At the r²SCAN+rVV10+SOC level, Pd3In2Sn3 (No. 166) (at 5 GPa) shows a volume of 19.2 Å³/atom.

At the GGA-PBEsol level, Ba4Fe (No. 221) shows a volume of 46.8 Å³/atom.